Calculated properties

Calculations on interstitial H in MgO (Fm-3m) (charge 0, spin 1/2, about Td symmetry, nucleus: Mg with 6 O at 2.06 to 2.11 Å, 3.51 Å from the atom with the most spin, mean of 12 alike) with HSE06 (remark: this charge is never the stable one; the isotropic part lacks core polarization) yield a magnesium-25 hyperfine interaction along the principal axis of weakest coupling of -0.39 MHz, a magnesium-25 hyperfine interaction along the principal axis of second-strongest coupling of -0.49 MHz and a principal value of A(²⁵Mg) with the greatest magnitude of -0.90 MHz.